DFT results

1. α-manganous sulfide: r²SCAN calculated density 4.19 g cm⁻³, E_hull (compound itself excluded from the hull) 45 meV/atom, E_coh per atom 4.17 eV atom⁻¹; vs experiment: density = 4 g/cm³ (α, cubic, 298 K), cohesive energy = 773.7 kJ/mol, or 4.009 eV per atom (enthalpy of atomisation at 298 K)
2. BeLi₂GeSe₄ (I-4): r²SCAN calculated density 3.95 g cm⁻³, E_hull (compound itself excluded from the hull) -14 meV/atom, E_coh per atom 3.55 eV atom⁻¹